First-principles data

Formula; Case; Method; Result
aqueous [Al(CHO2)(H2O)5]²⁺; "octahedral, singlet, ligand bound by 1 carboxyl O; ligand, in any protonation state: formate"; B3LYP-D4/C-PCM with 12 explicit outer waters; "Al–O(ligand carboxyl) bond distance (mean) 1.891 Å; mean Al–O(water) bond distance 1.916 Å; number of solute–H···OH₂ hydrogen bonds to the outer waters 9; number of H-bonds accepted from outer-shell waters 3"
aqueous [Al(C2H3O3)(H2O)4]²⁺; "octahedral, singlet, ligand bound by 1 alcohol OH and 1 carboxyl O, protonated at coordinated alcohol O; ligand, in any protonation state: glycolate"; B3LYP-D4/C-PCM with 12 explicit outer waters; "Al–O(ligand carboxyl) bond distance (mean) 1.870 Å; mean bond length from Al to the ligand's alcohol OH 1.920 Å; mean Al–O(water) bond distance 1.912 Å; number of solute–H···OH₂ hydrogen bonds to the outer waters 9; number of H-bonds accepted from outer-shell waters 2"
aqueous-phase [Al(C₅H₉NO₂)(OH)(H₂O)₄]2+; "octahedral, singlet, ligand bound by 1 carboxyl O, protonated at amine N; ligand, in any protonation state: L-prolinate"; B3LYP-D4/C-PCM with 12 explicit outer waters; "Al–O(ligand carboxyl) bond distance (mean) 1.909 Å; mean Al–O(hydroxo) distance 1.825 Å; mean Al–O(water) bond distance 1.935 Å; number of solute–H···OH₂ hydrogen bonds to the outer waters 9; number of H-bonds accepted from outer-shell waters 2"
aqueous [Al(C2O4)(OH)(H2O)3]; "octahedral, singlet, ligand bound by 2 carboxyl O; ligand, in any protonation state: oxalate"; B3LYP-D4/C-PCM with 12 explicit outer waters; "Al–O(ligand carboxyl) bond distance (mean) 1.932 Å; mean Al–O(hydroxo) distance 1.821 Å; mean Al–O(water) bond distance 1.941 Å; number of solute–H···OH₂ hydrogen bonds to the outer waters 6; number of H-bonds accepted from outer-shell waters 7"